PBEsol on HSE06 geometries gives a Fe substitutional on Si in low quartz (SiO$_2$) (charge -1, spin 5/2, about C2 symmetry, nucleus: O with 2 Si at 1.60 to 1.63 Å, 4.03 Å from the atom with the most spin, mean of 2 alike) an isotropic part of the ¹⁷O hyperfine tensor of -0.49 MHz, an anisotropic part b of the ¹⁷O hyperfine interaction (A∥ = a$_{iso}$ + 2b) of -0.24 MHz, a ¹⁷O C$_Q$ of -4.88 MHz and an atomic spin population (Voronoi partitioning) of 0.004 electrons.
HSE predicts that the C–H complex (C$_{Al}$–H$_{i}$) in alpha-Al$_2$O$_3$ (charge -1, spin 1/2, about C1 symmetry, nucleus: O with 1 C at 1.42 Å and 3 Al at 1.93 to 2.02 Å, 1.42 Å from the atom with the most spin) (remark: this charge is never the stable one) has an isotropic part of the ¹⁷O hyperfine tensor of -24.7 MHz, an anisotropic part b of the ¹⁷O hyperfine interaction (A∥ = a$_{iso}$ + 2b) of -11.5 MHz, a ¹⁷O C$_Q$ of -7.77 MHz, a nuclear quadrupole coupling asymmetry η of 0.38, an atomic spin population (Voronoi partitioning) of 0.060 electrons and a net s-electron spin within the atom's projector augmented-wave sphere of 0.003 electrons.
r2SCAN on HSE06 geometries predicts that Ta on Hf's site in monoclinic HfO2 (P21/c) (charge 0, spin 1/2, about C1 symmetry, nucleus: O with 1 Ta at 2.14 Å and 3 Hf at 2.17 to 2.27 Å, 2.14 Å from the atom with the most spin) (remark: in a test radical the isotropic part was over 25% off the all-electron value) has an isotropic part of the ¹⁷O hyperfine tensor of -2.10 MHz and an anisotropic part b of the ¹⁷O hyperfine interaction (A∥ = a$_{iso}$ + 2b) of -3.77 MHz.